Calculations on Re diffusion in bulk hcp Ru with PBEsol (remark: the same calculation in r2SCAN missed its lab check) yield a migration barrier of the pair of substitutional Re and a vacancy on Ru sites of 2.54 eV.